{"formula": "KSeCN", "sg": "P2₁/c, #14", "xc": "r²SCAN+rVV10", "splitting of the top two valence bands [eV]": 0.00}